First-principles data

- Cs2Cu3SbF11 (Pm): r2SCAN+U net spin moment 0.00 μB per atom
- Tl6Se2S (P31m): HSE06+D3 net spin moment 0.00 μB per atom
- LuFe2CrO6 (lutetium iron chromium oxide) (R3, no. 146): r2SCAN+U net spin moment 0.30 μB per atom
- Pd3InAs3 (Cmc21): r2SCAN+rVV10 net spin moment 0.00 μB per atom
- Nb3N (niobium nitride) (P21/m, no. 11): r²SCAN net spin moment 0.00 μB per atom
- TiGa3Si2 (P6/mmm): r²SCAN net spin moment 0.00 μB per atom
- joegoldsteinite (manganese thiochromite): r²SCAN net spin moment 0.86 μB per atom; vs measured: saturation moment per atom = 0.186 μB (spinel, low temperature, canted Mn sublattice)
- V4C3 (I4/mmm): r²SCAN net spin moment 0.00 μB per atom
- Y2BiO5 (P-1): r2SCAN+rVV10 net spin moment 0.00 μB per atom
- NaAgCuAuS2 (P2/c): HSE net spin moment 0.00 μB per atom
- Y3B2 (yttrium boride) (P21/m, no. 11): r²SCAN (remark: the magnetic order is undecided) net spin moment 0.22 μB per atom
- ZrNb5C5 (zirconium niobium carbide) (C2/m, no. 12): r²SCAN net spin moment 0.00 μB per atom